Crystal  Space group  System  Method  Result
MnAu₁₄Ge  Amm2, No. 38  neutral vacancy on the gold sublattice (site 7 of 7), calculated in a cell of 32 atoms  GGA-PBEsol  density of states within about 0.4 eV of the Fermi level 0.379 states/eV per atom; spin polarisation near the Fermi level -13.01 %; net spin moment of the cell 8.199 μB; largest spin moment on one atom 4.074 μB
Ni2B  I4/mcm  Ag substituting for Ni, 1 in 16  GGA-PBEsol  density of states within about 0.4 eV of the Fermi level 0.613 states/eV per atom
Nb2PdSi2  P4/mbm  Ti substituting for Nb, 1 in 12  rev-vdW-DF2  density of states within about 0.4 eV of the Fermi level 0.560 states/eV per atom
Sc₈TiC₆  P1, No. 1  two solute atoms near each other  HSE  density of states within about 0.4 eV of the Fermi level 0.514 states/eV per atom